Computed values

crystal; method; result
tetragonal AlInAs2(100) [zincblende (110)]/hexagonal InGaO3(11-20) junction; r²SCAN+rVV10 with HSE06 band edges; "valence-band edge of AlInAs2 above that of InGaO3 2.92 eV; conduction-band edge of AlInAs2 above that of InGaO3 1.02 eV"
ZrSi/ZnS(110) interface; DFT (r2SCAN); specific interface energy γi -0.54 J m-2
P42/mnm SnO2(100) on P-31m CaSb2O6(11-20); r²SCAN+rVV10; "work of separation (WoS) 1.63 J m-2; shortest nearest-neighbor distance across the interface 1.92 Å; interface dipole (ID) -0.07 eV"
hexagonal AlN(10-10)/cubic GeTe(100) junction; r²SCAN+rVV10 with HSE06 band edges; "valence-band edge of AlN above that of GeTe -3.14 eV; conduction-band edge of AlN above that of GeTe 2.23 eV"
rhombohedral KLuS2(0001)/anosovite-type Ta3N5(001) junction; r²SCAN+rVV10 with HSE06 band edges; "valence-band edge of KLuS2 above that of Ta3N5 0.11 eV; conduction-band edge of KLuS2 above that of Ta3N5 1.16 eV"
R-3m Bi2Se3(0001) on Pnma SrV2O6(100); r²SCAN+rVV10; "work of separation (WoS) 0.13 J m-2; shortest nearest-neighbor distance across the interface 2.83 Å; interface dipole (ID) -0.53 eV"
film of monoclinic LaTaO4(001) on orthorhombic Si2N2O(100); r²SCAN+rVV10; shortest nearest-neighbor distance across the interface 1.58 Å
P21/m MoTe2(001) on I4/mcm Hf2Ge(101); r²SCAN+rVV10; "work of separation (WoS) 1.23 J m-2; shortest nearest-neighbor distance across the interface 2.80 Å; Φ(MoTe2) − Φ(Hf2Ge) 1.12 eV"